Computed values

1. (100)-oriented Zr2PtGe2 surface (P4/mbm, No. 127), 13.1 Å thick film: BEEF-vdW (remark: doubtful: it includes the strain energy of another functional's geometry) E_surf 1.57 J/m^2
2. (10-10)-oriented ScV2B6 surface (P6/mmm, No. 191), 9.1 Å thick film: r2SCAN meta-GGA E_surf 4.06 J/m^2